DFT results

HISS predicts that a vacant O site with nitrogen introduced, located close to where amorphous Al2O3 meets the (001) face of bixbyite In2O3 (d_int = 0.1 Å (in a-Al2O3, from interface #1)) (remark: one site in one model; a metastable level in HSE06; the same calculation in HSE06 missed its lab check) has a (0/-1) charge-transition level measured from the valence-band top of bixbyite In2O3 of 2.34 eV.